DFT results

compound, system, theory, remark, result
substitutional Al on the Si site near the interface of SiO₂ on the polar faces of Al₀.₂₅Ga₀.₇₅N, "2.4 Å into amorphous SiO₂ from interface 1 (metal-polar Al₀.₂₅Ga₀.₇₅N(0001)/SiO₂), site bonded to 4 O", HSE, one site in one model; involves a charge at which the stack's own anions bond to each other; this method missed its lab check, "effective electron correlation energy, U_eff, of the defect in charge state 0 0.18 eV"
near-interface N_O in an a-Al₂O₃/a-InGaZnO₄ stack, "1.4 Å from interface 2 in a-Al₂O₃, coordinated by 3 Al", TASK, one site in one model; not converged with the cell's size; the same calculation in HSE06 missed its lab check, "effective electron correlation energy, U_eff, of the defect in charge state +1 -0.63 eV"
an N vacancy near the interface of SiO2 on the polar faces of GaN, "0.7 Å into the GaN from interface 2, the N face, (000-1), of GaN against SiO2, at a site bonded to 3 Ga + 1 Si", HSE, one site in one model; the defect moves or rebonds away from this site; includes a wider rearrangement of the stack; this method missed its lab check, "effective electron correlation energy, U_eff, of the defect in charge state +2 -1.93 eV"
O_i near the HfO₂/GaN(0001) interface, "4.4 Å into amorphous HfO₂ from interface 2 (N face, (0001̄), of GaN against HfO₂), bonded to 3 Hf + 1 O at charge 0 and to 4 Hf at charge -2", r²SCAN, one site in one model; includes a wider rearrangement of the stack; not converged with the cell's size; the same calculation in HSE06 missed its lab check, "effective electron correlation energy, U_eff, of the defect in charge state -1 -0.74 eV"